First-principles data

With DFT-PBEsol, we obtain for Ti₃S (Cmcm, no. 63) (compare: mixture) a volume in PBEsol of 14.55 Å³ per atom and a formation energy in PBEsol of -0.938 eV per atom.

Calculations on spinel tin nitride (compare: elements) with DFT-PBEsol yield a volume in PBEsol of 13.20 Å³ per atom and a formation energy in PBEsol of 0.087 eV per atom.

With DFT-PBEsol, we obtain for Sr₂EuAs₄ (Fdd2, no. 43) (compare: elements) a volume in PBEsol of 26.65 Å³ per atom, a formation energy in PBEsol of -0.994 eV per atom and a largest moment on an atom in PBEsol of 6.69 μB.

With DFT-PBEsol, we obtain for HgCo2S4 (Fd-3m) (compare: mixture) a volume in PBEsol of 16.51 Å³ per atom and a formation energy in PBEsol of -0.429 eV per atom.